Calculated properties

* Pb₂GeS₄ (P2₁/c): r2SCAN and r2SCAN+rVV10 static dielectric constant κ 26
* Ca2BN2H (Pnma): r²SCAN static dielectric constant κ 10
* zinc orthoborate (C2/c): r²SCAN static dielectric constant κ 7
* Cu2Sc2O5 (Pna21): r2SCAN and HSE06 static dielectric constant κ 14
* ordered GeSe₀.₅S₀.₅ (R3m): r2SCAN and r2SCAN+rVV10 static dielectric constant κ 12
* Ag4SiO4 (P42/n): r²SCAN static dielectric constant κ 9
* HfLa₂CaO₆ (R3): r²SCAN static dielectric constant κ 21
* HoCuS2 (Pnma): r²SCAN static dielectric constant κ 15
* IrZnAgF₆ (P-31c): r²SCAN static dielectric constant κ 6
* TlCdCl3 (Pnma): r2SCAN and r2SCAN+rVV10 static dielectric constant κ 12
* Sr3AsP (P21/c): r2SCAN and r2SCAN+rVV10 static dielectric constant κ 16
* NbCuCs₂Se₄ (Fddd): r2SCAN and r2SCAN+rVV10 static dielectric constant κ 7
* AgY₅S₈ (I-4): r²SCAN static dielectric constant κ 24
* Sc₂VO₈As (I-4m2): r²SCAN static dielectric constant κ 15
* Gd2O2Te (I4/mmm): r2SCAN and PBEsol static dielectric constant κ 24
* RhGdSr₃O₆ (R-3c): r2SCAN and HSE06 static dielectric constant κ 14